{"formula": "amorphous InGaZnO4 (cooled at 270 K/ps)", "case": "Zn atom (neighbours O at 1.97, 1.98, 2.07 and 2.10 Å; nearest metal Ga at 2.83 Å; 4.38 Å from the defect) at an O vacancy (charge +1; the missing O was bonded to 1 In, 1 Ga and 2 Zn; nearest metals Ga at 1.6 Å, Zn at 2.1 Å, In at 2.3 Å, Zn at 2.7 Å and Ga at 3.4 Å)", "xc": "LAK on r2SCAN geometries", "remark": "a learned potential made the glass; the structure isn't a minimum in HSE06; this form is never the stable one in HSE06", "site-projected s spin magnetisation (PAW sphere) [electrons]": 0.002, "l = 1 projected spin population in the atom's PAW augmentation sphere [electrons]": 0.000, "d component of the site-projected spin magnetisation (PAW sphere) [electrons]": 0.002}